Computed values

r²SCAN + one-dimensional multiphonon theory with HSE06 coupling predicts that a vacant O site adjacent to In on the Hf site (Vac_O–In_Hf) in monoclinic hafnium oxide [P21/c, no. 14] (at the O site with 3 Hf neighbors (average distance 2.08 Å), spin moment 1 μB in the 0 charge state and 0 μB in the -1 charge state) (remark: one charge is never the lowest (negative U); one vibration describes it poorly; depends on where the coupling is taken; such values missed their lab check badly, and real capture can be far faster) has a direct nonradiative multiphonon electron capture cross section at T = 300 K, initial charge state 0 of 9.9e-16 cm².